Calculated properties

1. In2PSb (Ima2, #46), neutral indium vacancy (next to 1 P and 3 Sb), pure-element reservoirs, 32-atom supercell: hybrid DFT (HSE06) (remark: doubtful: it includes the strain energy of another functional's geometry) E_form 2.6 eV
2. Sc2IrCo (Fm-3m, #225): DFT (r2SCAN) a-axis lattice constant 6.372 Å, theoretical density 8.757 g/cm^3, mean nearest-neighbour (NN) spacing 2.759 Å, minimum nearest-neighbour distance 2.759 Å
3. Rh3CuAl4 (Pmmm, #47), lithium atom occupying a copper lattice site, site fraction 1/4: PBEsol+DMFT maximum dynamically screened moment of a d shell in the paramagnetic state 0.056 μB, largest instantaneous d-shell magnetic moment 1.113 μB
4. SrTcO3(100) slab (C2/m, #12), film 12.2 angstroms in thickness: hybrid DFT (HSE06) calculated band gap Eg 1.6 eV
5. Pd2MnTe4 (I41/amd), Sb substituting for Te, 1 in 16: optB86b-vdW density of states within about 0.4 eV of the Fermi energy 0.645 states/eV per atom, spin polarization P close to the Fermi level -13.54 %, net magnetic moment of the simulation cell (spin only) 9.881 μB, max. atomic spin moment ms 2.941 μB
6. trirutile-type NiTa2O6(100) slab, film 4.7 angstroms in thickness: r2SCAN+rVV10 E_vac − E_CBM 4.9 eV
7. Nb6Mo5Rh (Immm, #71): hybrid DFT (HSE06) density of states within about 0.4 eV of the Fermi energy 0.466 states/eV per atom
8. LaRuNAs(100) slab (P4/nmm, #129), film 6.1 angstroms in thickness: hybrid DFT (HSE06) density of states within about 0.2 eV of the Fermi energy 0.300 states/eV per atom
9. CrPt2Pd (P4/mmm, #123), nickel atom occupying a chromium lattice site, site fraction 1/8: DFT-PBEsol (remark: doubtful) density of states within about 0.4 eV of the Fermi energy 1.198 states/eV per atom, spin polarization P close to the Fermi level 50.69 %, net magnetic moment of the simulation cell (spin only) 16 μB, max. atomic spin moment ms 2.650 μB
10. SrIn2N2 (P63/mmc, #194): DFT-PBEsol directional harmonic mean hole mass ⟨1/mh*⟩⁻¹ 0.114 m0, Hill shear modulus 60.18 GPa, Young's modulus E in the Hill approximation 149.9 GPa, C11 189.8 GPa, C12 51.72 GPa
11. WMo(100) slab (P4/nmm, #129), film 4.4 angstroms in thickness: hybrid DFT (HSE06) calculated band gap Eg 0.0 eV
12. PuRu3C (Pm-3m, #221): hybrid DFT (HSE06) density of states within about 0.4 eV of the Fermi energy 0.320 states/eV per atom, spin polarization P close to the Fermi level 11.13 %, max. atomic spin moment ms 4.200 μB
13. MgZnSn3O8 (Cm), neutral Sn interstitial, 26-atom cell, from the pure elements: OFR2 (remark: doubtful: it includes the strain energy of another functional's geometry) E_form 3.5 eV
14. NbW3 (Immm): PBEsol+DMFT maximum dynamically screened moment of a d shell in the paramagnetic state 0.000 μB, largest instantaneous d-shell magnetic moment 1.693 μB, QP mass enhancement 1.015
15. Pd2NiSn4(10-11) slab (R-3m, #166), film 10.8 angstroms in thickness: TM density of states within about 0.2 eV of the Fermi energy 0.488 states/eV per atom
16. CsBeF3(100) slab (P212121, #19), film 7.2 angstroms in thickness: sX-LDA ionization energy 9.3 eV
17. Sc2Hf3Zr3N8 (Fmmm, #69): PET-OMat-S (machine-learned potential) S-wave velocity of the polycrystalline material 4.151 km s⁻¹, Debye temperature from elastic wave velocities 601.9 K
18. SrPd4Si2 (P42/mnm, #136): DFT (r2SCAN) heat of formation -0.7 eV atom⁻¹
19. VHfNbC3 (P3m1), (11-20) surface, 9.4 Å film: DFT (r2SCAN) work function Φ 3.6 eV
20. Ba3MoO6 (C2/m), (010) surface, 9.1 Å film: r2SCAN+D3(BJ) (remark: doubtful: the cells may differ in a second way, such as a distortion that only some of them made, so their differences needn't come from the stated change) E_surf 1.0 J m-2
21. AgInP2Se6 (P-31c), Mg substituting for Ag, 1 in 4: r2SCAN+D3(BJ) a-axis lattice constant 6.505 Å, c-axis length 13.39 Å, ⟨d⟩ from the doped site to its 6 NNs 2.726 Å, relative change in volume per atom 0.492 %
22. Po2Bi2Se (R-3m, #166): r2SCAN+D3(BJ) calculated highest occupied to lowest unoccupied eigenvalue gap 0.181 eV
23. YTaN2 (Pnma): DFT (r2SCAN) heat of formation -1.6 eV atom⁻¹
24. Ag5Ga4 (I4/mmm), (110) surface, 14.0 Å film: hybrid DFT (HSE06) (remark: doubtful) density of states within about 0.2 eV of the Fermi energy 0.269 states/eV per atom